Formula; Symmetry; Case; Theory; Remark; Result; experiment
GeAsSe; -; In substituting for Ge (site 2 of 2) in a sheet, 1 in 8; DFT-LDA; -; calculated maximum gap around the Fermi energy 1.639 eV; -
wurtzite InN; P63mc; (11-20) surface, 7.1 Å film; HSE06 hybrid DFT; -; calculated energy gap 1.29 eV; bulk InN (P63mc): band gap 0.7 eV (300 K, direct)
Ga2PAs; R3m; (11-20) surface, 5.8 Å film; r2SCAN meta-GGA; doubtful: it includes the strain energy of another functional's geometry; surface formation energy 0.84 J/m²; -
rhombohedral bismuth selenide; No. 166; 2D sheet, 3 layers; HSE06@PBE; -; electron affinity χ 4.96 eV; -
BiSbS3; No. 12; 2D sheet, 1 layer; r2SCAN+D3(BJ); doubtful: it includes the strain energy of another functional's geometry; cleavage energy 0.29 J/m²; -
Ge2ScGaTe5; No. 156; -; rVV10; -; volume 29.6 Å^3/atom; -
Y2Al3As2; No. 12; (001) surface plane, 21.0 Å film; GGA-PBEsol; -; electronic DOS in a window of about ±0.2 eV centered on the Fermi energy 0.343 states/eV per atom; -
anatase titanium dioxide; -; (110) surface plane, 6.7 Å film; GGA-PBE; -; electron affinity χ 4.36 eV; TiO2 (anatase, I41/amd): electron affinity 3.9 eV
ordered ZnSe0.2Te0.8; No. 160; (11-20) surface plane, 6.4 Å film; r2SCAN meta-GGA; -; calculated energy gap 2.00 eV; -
CuTaS3; No. 62; (001) surface plane, 17.5 Å film; SevenNet-0 (machine-learned potential); -; surface formation energy 0.17 J/m²; -
LaCuOSe (lanthanum copper oxyselenide); No. 129; (100) surface plane, 6.1 Å film; GGA-PBEsol; -; electron affinity χ 2.32 eV; -
MoTe2 (molybdenum ditelluride); -; Mo_Te^{0} in a sheet, 36-atom cell; GGA-PBEsol; -; "net spin magnetisation per cell 2 μB; maximum local spin moment 1.070 μB"; -
In3AlSb3As; No. 47; Cd_In (site 2 of 2), 8.33% Cd; revPBE+D3(BJ); -; electronic DOS in a window of about ±0.4 eV centered on the Fermi energy 0.490 states/eV per atom; -
NbW2; No. 65; (010) surface plane, 9.1 Å film; GGA-PBE; -; surface formation energy 2.88 J/m²; -
ordered ZnS0.8Se0.2; No. 8; (010) surface plane, 3.8 Å film; GLLB-SC; -; calculated energy gap 4.84 eV; -
PtNiSi2; No. 31; (100) surface plane, 5.3 Å film; GGA-PBE; -; electronic DOS in a window of about ±0.2 eV centered on the Fermi energy 0.460 states/eV per atom; -